Calculated properties

Calculations on the gas-phase dissociative ionization e⁻ + triaz → CH3CHNNNCH(CH3)2 + CH3⁺ + 2 e⁻ (parent molecule: the neutral radical of the 1,3-diisopropyltriazenido ligand) with ωB97M-V//ωB97X-D3(BJ) (remark: not checked against measurements) yield a thermodynamic threshold energy at 0 K of 10.88 eV.